[r2SCAN+rVV10] RbCuPtCl6 (space group P312): formation enthalpy = -1.03 eV atom⁻¹
[r2SCAN] SrPdCuGe2 (space group I-4m2): elastic stiffness C11 = 147 GPa, elastic stiffness C12 = 41.9 GPa, elastic stiffness C13 = 64.4 GPa, elastic stiffness C33 = 119 GPa, elastic stiffness C44 = 38.8 GPa, elastic stiffness C66 = 27.9 GPa
[r2SCAN] Y2CoNiC (space group P4/mmm): mean atoms-in-molecules (AIM) basin volume for Y = 15.4 Å^3, mean atoms-in-molecules (AIM) basin volume for Co = 17.0 Å^3, mean atoms-in-molecules (AIM) basin volume for Ni = 25.2 Å^3, mean atoms-in-molecules (AIM) basin volume for C = 13.0 Å^3
[r2SCAN+rVV10] La6AsP3Se2 (space group C2/m): reflectivity at 450 nm = 29 %, reflectivity at 550 nm = 28 %, reflectivity at 633 nm = 25 %, reflectivity at 650 nm = 25 %